Simulation summary

Formula; Space group; Functional; Remark; Energy of mixing from UBi and YBi in the Fm-3m structure [meV/atom]
YUBi2; P4/mmm; PBEsol+SOC; doubtful; -1.718